First-principles data

According to LDA, Nb3MoRu2 (P4/mmm) (+1.5% uniaxial strain along [001]) has an elastic strain energy of 2.937 meV atom⁻¹ and a uniaxial stress (tension positive) of 3.946 GPa.

At the LAK level, TaFe6Zn (P4/mmm, no. 123) shows a net magnetic moment μ of 1.61 μB/atom.

According to PBEsol+DMFT, MgRhCo2C (P4/mmm, no. 123) (+0.75% biaxial strain in the (001) plane) has a maximum long-time d-shell magnetic moment in the paramagnetic phase of 0.479 μB, a largest unscreened (instantaneous) d-shell local moment of 1.466 μB and a ratio of the quasiparticle effective mass to the band mass of 2.116.

At the r²SCAN+D3(BJ) level, Cd3Be2STe4 (Cm, no. 8) (+4.5% shear strain between [010] and [100]) shows a me* of 0.17 m_0.

At the LDA level, Re4Fe2PdNi3 (P4mm, no. 99) shows a net magnetic moment μ of 0.39 μB/atom.

At the PET-MAD-S 1.6 (machine-learned potential) level, RhPbS (P21/c, no. 14) shows a bulk elastic modulus of 100 GPa.

At the rev-vdW-DF2 level, WSSe (Pm, no. 6) (+2.25% uniaxial strain along [001]) shows a hole effective mass (harmonic mean over directions) of 0.871 m_0, an elastic strain energy of 1.096 meV atom⁻¹ and a uniaxial stress (tension positive) of 0.896 GPa.

According to r²SCAN, NdPd2Sn2 (I4/mmm, no. 139) (-1% uniaxial strain along [100]) (remark: doubtful: the cells may be in different spin or electronic states, so their differences needn't come from the stated change) has a near-Fermi-level density of states (DOS, window half-width ≈ 0.2 eV) of 3.807 states/eV per atom, a spin polarisation of the electronic states near the Fermi level of 83.95 %, a maximum local spin moment of 3.113 μB, an elastic strain energy of 15.04 meV atom⁻¹ and a uniaxial stress (tension positive) of -0.473 GPa.